HSE gives YMoN3 (Ama2) a calculated smallest valence-to-conduction band gap at the same k-point of 2.342 eV.